Calculated properties

| compound | space group | functional | result |
|---|---|---|---|
| Pa₂CTe₂ | #12 | HSE06 | sizes of the largest moments within atomic spheres (Pa) 0.72 μB |
| AmFe₄Cu₃O₁₂ | #204 | HSE06 | sizes of the largest moments within atomic spheres (Am) 5.59 μB; sizes of the largest moments within atomic spheres (Fe) 3.97 μB |
| PbU3O8 | P-1 | HSE06 | sizes of the largest moments within atomic spheres (U) 1.69 μB |
| CaMnTi₈P₁₂O₄₈ | #148 | HSE06 | sizes of the largest moments within atomic spheres (Mn) 4.37 μB |
| V₂FeCaBa₂F₁₄ | #15 | HSE06 | sizes of the largest moments within atomic spheres (Fe) 3.42 μB; sizes of the largest moments within atomic spheres (V) 1.52 μB |
| PtY₂Si₂ | #12 | HSE06 | sizes of the largest moments within atomic spheres (Y) 0.13 μB |
| MoSr₂K₃O₆ | #12 | HSE06 | sizes of the largest moments within atomic spheres (Mo) 0.53 μB |
| NiNa₂Cl₅ | #11 | HSE06 | sizes of the largest moments within atomic spheres (Ni) 1.05 μB |
| FeMn₂₃O₃₂ | #2 | HSE06 | sizes of the largest moments within atomic spheres (Mn) 4.06 μB; sizes of the largest moments within atomic spheres (Fe) 3.98 μB; sizes of the largest moments within atomic spheres (O) 0.13 μB |
| Cs4MnF6 | R-3c | HSE06 | sizes of the largest moments within atomic spheres (Mn) 4.30 μB |
| Ba₂CuAs₂O₈ | #12 | HSE06 | sizes of the largest moments within atomic spheres (Cu) 0.75 μB |
| AlZn₃K₂F₁₂ | #166 | HSE06 | sizes of the largest moments within atomic spheres (Zn) 0.12 μB; sizes of the largest moments within atomic spheres (F) 0.11 μB |
| CdCuF₄ | #140 | HSE06 | sizes of the largest moments within atomic spheres (Cu) 0.81 μB |
| RuMnBiO₆ | #102 | HSE06 | sizes of the largest moments within atomic spheres (Mn) 3.35 μB; sizes of the largest moments within atomic spheres (Ru) 1.17 μB |
| PbNiSi2O6 | C2/c | HSE06 | sizes of the largest moments within atomic spheres (Ni) 1.75 μB |
| FeZnF₅ | #2 | HSE06 | sizes of the largest moments within atomic spheres (Fe) 4.12 μB |